Relaxed structures from a DFT study of the gas-phase oxidative addition MoHCp(CO)2 + SiH2Cl2 → MoH2(SiHCl2)Cp(CO)2

They can include metastable forms and fragments. Learned potentials proposed many of the starting structures.

A free molecule (7 C, 2 Cl, 8 H, 1 Mo, 2 O and 1 Si atoms, singlet), relaxed in ωB97X-D3(BJ):
21
pbc="F F F"
Mo -0.343 -0.099 -0.477
C 1.815 -0.647 -1.15
H 2.109 -0.661 -2.198
C 1.894 0.475 -0.275
H 2.259 1.469 -0.53
C 1.427 0.06 1.006
H 1.409 0.67 1.908
C 1.067 -1.323 0.917
H 0.673 -1.927 1.733
C 1.309 -1.759 -0.412
H 1.141 -2.763 -0.799
C -1.796 -1.209 -1.271
O -2.612 -1.872 -1.719
C -1.054 1.611 -1.156
O -1.429 2.6 -1.603
Cl -1.246 0.201 3.218
Si -1.396 1.157 1.38
H -2.816 1.535 1.249
Cl -0.426 2.967 1.723
H -0.415 0.107 -2.157
H -1.57 -0.592 0.611

The reactants' complex (7 C, 2 Cl, 8 H, 1 Mo, 2 O and 1 Si atoms, singlet), relaxed in ωB97X-D3(BJ):
21
pbc="F F F"
Mo -0.046 0.176 -0.522
C 0.905 -1.872 -0.298
H 0.376 -2.784 -0.569
C 0.971 -1.3 1.01
H 0.466 -1.675 1.899
C 1.802 -0.155 0.946
H 2.022 0.517 1.776
C 2.257 0 -0.393
H 2.938 0.772 -0.749
C 1.711 -1.074 -1.17
H 1.922 -1.283 -2.218
C -1.394 -0.55 -1.727
O -2.169 -1.033 -2.432
C 0.038 1.44 -2.053
O 0.092 2.131 -2.969
H -1.495 -0.207 0.339
Cl -2.815 2.504 3.139
Si -2.115 1.135 1.735
H -3.284 0.905 0.881
H -1.55 0.075 2.579
Cl -0.635 2.278 0.796

A free molecule (7 C, 2 Cl, 8 H, 1 Mo, 2 O and 1 Si atoms, singlet), relaxed in ωB97X-D3(BJ):
21
pbc="F F F"
Mo 0.503 0.144 -0.207
C 0.686 -1.357 1.595
H 1.554 -2.005 1.72
C 0.539 -0.052 2.136
H 1.273 0.471 2.748
C -0.73 0.455 1.737
H -1.15 1.425 1.999
C -1.373 -0.548 0.947
H -2.381 -0.494 0.54
C -0.49 -1.668 0.855
H -0.693 -2.599 0.328
C 1.757 1.677 -0.154
O 2.462 2.578 -0.101
C 2.039 -0.695 -1.135
O 2.913 -1.211 -1.669
Cl -2.695 1.91 -1.12
Si -1.23 0.636 -1.886
H -0.888 1.215 -3.196
Cl -2.352 -1.064 -2.344
H 0.248 -0.427 -1.816
H 0.009 1.609 -0.975

A free molecule (7 C, 2 Cl, 8 H, 1 Mo, 2 O and 1 Si atoms, singlet), relaxed in ωB97X-D3(BJ):
21
pbc="F F F"
Mo 0.342 -0.442 0.061
C -1.71 0.374 0.813
H -1.829 0.775 1.819
C -1.312 1.121 -0.339
H -1.128 2.193 -0.374
C -1.277 0.225 -1.452
H -1.029 0.491 -2.478
C -1.66 -1.066 -0.982
H -1.739 -1.97 -1.585
C -1.931 -0.97 0.41
H -2.241 -1.79 1.058
C 0.908 -1.737 1.449
O 1.208 -2.474 2.273
C 1.392 -1.668 -1.088
O 1.988 -2.362 -1.779
Cl 1.548 2.856 -1.322
Si 1.646 1.626 0.361
H 3.078 1.59 0.702
Cl 0.789 2.849 1.819
H 1.717 0.2 -0.763
H 1.239 0.18 1.399
